Computed values

PBEsol on r2SCAN+rVV10 geometries run on unsupported 6-cation-layer (100) slab cleaved from ferroelectric o-ZrO2 (Pca21), bulk P along [001], H2O surface density of 2 per 26 Å² on each of the two faces (remark: the same calculation in r2SCAN+rVV10 missed its lab check) finished: surface energy (mean of both faces, relative to the crystal and free H2O at 0 K) = -0.19 J/m², energy change from the bare film (per H2O taken up, negative if favorable) = -1.324 eV
r2SCAN+rVV10 run on a free-standing (001) film of 6 cation layers cut from monoclinic (P21/c) HfO2, with 1 HCl taken up on each face per 26 Å² cell (remark: not checked against measurements) finished: surface energy (mean of both faces, relative to the crystal and free HCl at 0 K) = 0.66 J/m², energy relative to the bulk monoclinic (P21/c) phase and free HCl at 0 K = 179.6 meV per cation, energy change from the bare film (per HCl taken up, negative if favorable) = -2.268 eV
r2SCAN+rVV10 run on slab model of the monoclinic Hf0.5Zr0.5O2 (-101) surface (P21/c, free-standing, 8 cation layers), Hf/Zr alternating plane by plane, εxx = εyy = -1.5%, unpassivated (remark: not checked against measurements) finished: surface energy (mean of both faces, relative to the equally strained crystal) = 1.76 J/m², energy relative to the bulk monoclinic (P21/c) phase without strain = 483.5 meV per cation, energy of the equally strained crystal that it was cut from relative to the bulk monoclinic (P21/c) phase without strain = 17.9 meV per cation, magnitude of the difference between its faces' vacuum levels = 0.00 eV